{"formula": "monoclinic hafnium dioxide", "sg": "#14", "case": "complex formed by Ti replacing Hf and a missing O atom, O site surrounded by 3 Hf atoms averaging 2.08 Å away, m_tot(q = +2) = 0 μB, m_tot(q = +1) = 1 μB", "xc": "HISS", "remark": "such barriers missed their lab check, and real ones can be far lower", "Eb (Marcus), electron capture, q = +2 [eV]": 0.98}
{"formula": "gallium monophosphide", "case": "missing Ga atom, spin magnetic moments of 3 and 2 μB in charge states 0 and -1, respectively", "xc": "DD-r2SCAN", "remark": "the spin is unsure; such barriers missed their lab check, and real ones can be far lower", "Eb (Marcus), electron capture, q = 0 [eV]": 2.20, "hole capture barrier from Marcus theory (initial charge state -1) [eV]": 0.09}
{"formula": "hafnium zirconate", "sg": "#7", "case": "complex formed by Y replacing Zr and a H interstitial, spin-polarized, total moment 1 μB at charge state -1 and 0 μB at charge state -2, not the lowest-energy structure but a metastable one at charge state -1", "xc": "r2SCAN meta-GGA", "remark": "one charge is never the lowest (negative U); the host also self-traps holes; such barriers missed their lab check, and real ones can be far lower", "hole capture barrier from Marcus theory (initial charge state -2) [eV]": 0.01}